Cd4SSe3 [P4/mmm] / vdW-DF-C09 (remark: doubtful) / DOS near E_F (about ±0.2 eV): 0.118 states/eV per atom
CrNbCSi [R3m], +2% biaxial strain in the (0001) plane / WC / DOS near E_F (about ±0.2 eV): 0.945 states/eV per atom / average Fermi velocity: 2.476 10⁵ m/s / spin polarization near E_F: -4.84 % / maximum spin magnetic moment on a single atom: 0.325 Bohr magnetons
Ni4N [Pm-3m], -1% biaxial strain in the (110) plane / GGA-PBEsol / DOS near E_F (about ±0.2 eV): 1.518 states/eV per atom / spin polarization near E_F: -44.54 % / maximum spin magnetic moment on a single atom: 0.653 Bohr magnetons / strain-induced change in total energy: 2.194 meV atom⁻¹ / average in-plane normal stress (+ tensile, − compressive): -3.017 GPa
Cu [Fm-3m], at 6 GPa / GGA-PBEsol / DOS near E_F (about ±0.2 eV): 0.290 states/eV per atom / average Fermi velocity: 11.08 10⁵ m/s / orientationally averaged unscreened plasma frequency: 9.261 eV / orientationally averaged ρλ figure of merit: 6.391 10⁻¹⁶ Ω m²; vs experimental value: Cu (Fm-3m) at ambient pressure: plasma energy 8.9 eV
Ag3Pd [P-6m2] / r²SCAN+rVV10 / DOS near E_F (about ±0.2 eV): 0.333 states/eV per atom / average Fermi velocity: 9.275 10⁵ m/s / arithmetic mean of the Voigt and Reuss shear moduli: 40.78 GPa / modulus of elasticity (Hill average): 110.7 GPa / elastic stiffness c11: 197.8 GPa / elastic stiffness c12: 112.4 GPa
NdAuOS [P4/nmm] / GGA-PBEsol / DOS near E_F (about ±0.2 eV): 1.553 states/eV per atom / spin polarization near E_F: 98.56 % / maximum spin magnetic moment on a single atom: 2.848 Bohr magnetons
Ni4Re [I4/m] / LDA (remark: doubtful) / DOS near E_F (about ±0.2 eV): 0.592 states/eV per atom
Mo2W2ZrHf [Imm2] / GGA-PBEsol / DOS near E_F (about ±0.2 eV): 0.481 states/eV per atom
YVO2Se2 [P-4m2], at 1.5 GPa / GGA-PBE / DOS near E_F (about ±0.2 eV): 0.787 states/eV per atom
ReMoS3Se [P3m1], -1.5% uniaxial strain along [1-100] / rev-vdW-DF2 / DOS near E_F (about ±0.2 eV): 0.382 states/eV per atom
VMnP2 [Pmn2_1], -3% uniaxial strain along [100], other dimensions held / GGA-PBEsol / DOS near E_F (about ±0.2 eV): 0.762 states/eV per atom / strain-induced change in total energy: 9.554 meV atom⁻¹ / uniaxial stress (tension positive): -8.600 GPa
VWTiC2 [R3m], +2.4% biaxial strain in the (0001) plane / r²SCAN / DOS near E_F (about ±0.2 eV): 0.388 states/eV per atom / strain-induced change in total energy: 18.76 meV atom⁻¹ / average in-plane normal stress (+ tensile, − compressive): 10.95 GPa
MoNbSe4 [P-6m2] / GGA-PBEsol / DOS near E_F (about ±0.2 eV): 0.470 states/eV per atom
TaMoS2Se2 [P3m1], +1.5% shear strain between [1-100] and [11-20] / rev-vdW-DF2 / DOS near E_F (about ±0.2 eV): 0.433 states/eV per atom / strain-induced change in total energy: 0.943 meV atom⁻¹ / shear stress: 0.974 GPa
Ti2WTaSi4 [Pmm2] / LAK / DOS near E_F (about ±0.2 eV): 0.379 states/eV per atom
CaNTe3 [R-3] / r²SCAN / DOS near E_F (about ±0.2 eV): 0.240 states/eV per atom
ZnTeCl [P2_1/m] / LDA (remark: doubtful) / DOS near E_F (about ±0.2 eV): 0.146 states/eV per atom
Pd2GeSi [Pmn2_1] / SCAN / DOS near E_F (about ±0.2 eV): 0.272 states/eV per atom
Co6WTa [P-6m2], +1.5% biaxial strain in the (0001) plane / LDA / DOS near E_F (about ±0.2 eV): 0.952 states/eV per atom / strain-induced change in total energy: 9.097 meV atom⁻¹ / average in-plane normal stress (+ tensile, − compressive): 8.564 GPa
rock-salt HfC [Fm-3m], -2.4% biaxial strain in the (001) plane, other dimensions held / GGA-PBE / DOS near E_F (about ±0.2 eV): 0.140 states/eV per atom / strain-induced change in total energy: 29.85 meV atom⁻¹ / average in-plane normal stress (+ tensile, − compressive): -16.98 GPa
Fe3VN [P4/mmm], -1.5% biaxial strain in the (110) plane / r²SCAN (remark: doubtful) / DOS near E_F (about ±0.2 eV): 0.880 states/eV per atom / spin polarization near E_F: -53.03 % / maximum spin magnetic moment on a single atom: 2.742 Bohr magnetons
NiCo2Fe [P4/mmm], +1% uniaxial strain along [100] / LDA (remark: doubtful) / DOS near E_F (about ±0.2 eV): 1.086 states/eV per atom
niobium dioxide [I4_1/amd], -0.5% uniaxial strain along [110] / r²SCAN / DOS near E_F (about ±0.2 eV): 0.237 states/eV per atom / strain-induced change in total energy: 0.257 meV atom⁻¹ / uniaxial stress (tension positive): -1.233 GPa
SnZnAg2Li4 [R3m] / PBE+D3(BJ) / DOS near E_F (about ±0.2 eV): 0.270 states/eV per atom
half-Heusler magnesium silver antimonide / LDA / DOS near E_F (about ±0.2 eV): 0.167 states/eV per atom / average Fermi velocity: 7.310 10⁵ m/s
CrCo2CuO4 [C2/m], +1% biaxial strain in the (001) plane, other dimensions held / GGA-PBEsol / DOS near E_F (about ±0.2 eV): 0.249 states/eV per atom / spin polarization near E_F: 12.86 % / maximum spin magnetic moment on a single atom: 3.329 Bohr magnetons / strain-induced change in total energy: 2.990 meV atom⁻¹ / average in-plane normal stress (+ tensile, − compressive): 5.095 GPa
TaWTiC3 [P3m1] / GGA-PBEsol / DOS near E_F (about ±0.2 eV): 0.360 states/eV per atom
fcc gold / GGA-PBEsol / DOS near E_F (about ±0.2 eV): 0.284 states/eV per atom / average Fermi velocity: 13.35 10⁵ m/s / arithmetic mean of the Voigt and Reuss shear moduli: 23.87 GPa / modulus of elasticity (Hill average): 68.51 GPa / elastic stiffness c11: 194.2 GPa / elastic stiffness c12: 167.7 GPa; vs experimental value: shear modulus 27.5 GPa, Young's modulus 79 GPa (fcc, 293 K, annealed), C11 186 GPa (fcc, single crystal, 298 K), C12 163 GPa (fcc, 298 K)
BaIn4Si3 [P4/mmm] / LDA / DOS near E_F (about ±0.2 eV): 0.454 states/eV per atom
fcc indium / revPBE / DOS near E_F (about ±0.2 eV): 0.495 states/eV per atom
WReS2Se2 [P-6m2], +1.6% biaxial strain in the (11-20) plane / r²SCAN+rVV10 / DOS near E_F (about ±0.2 eV): 0.398 states/eV per atom
fcc lanthanum [Fm-3m] / GGA-PBEsol / DOS near E_F (about ±0.2 eV): 1.762 states/eV per atom / average Fermi velocity: 4.677 10⁵ m/s / arithmetic mean of the Voigt and Reuss shear moduli: 16.84 GPa / modulus of elasticity (Hill average): 42.18 GPa / elastic stiffness c11: 42.95 GPa / elastic stiffness c12: 21.10 GPa; vs experimental value: C11 34.5 GPa (fcc, single crystal, 298 K, metastable fcc phase), C12 20.4 GPa (fcc, single crystal, 298 K, metastable fcc phase); La (dhcp, P63/mmc): shear modulus 14.9 GPa, Young's modulus 38 GPa